| formula | space group | functional | remark | energy of mixing from Ga2BN2P and Ga2BN2As in the Imm2 structure [meV/atom] |
|---|---|---|---|---|
| Ga4B2N4AsP | #8 | vdW-DF-cx | doubtful: it includes the strain energy of another functional's geometry | 1.761 |